According to TASK, Cd$_3$MnS$_3$Se in Amm2 (+1% biaxial strain in the (001) plane) has a largest local magnetic moment (spin contribution) of 4.447 μB. At the HSE level, ZrSnSi$_2$O$_8$ in I$\bar{4}$ (+3% biaxial strain in the (001) plane) shows an onset energy of strong light absorption (abs. coeff. 10/μm) of 4.999 eV, a R at 589 nm of 10.89 %, an index of refraction at 589 nm of 1.985, an extinction coefficient k at 589 nm of 0.000, an index of refraction at 193 nm of 2.176 and an extinction coefficient k at 193 nm of 0.418.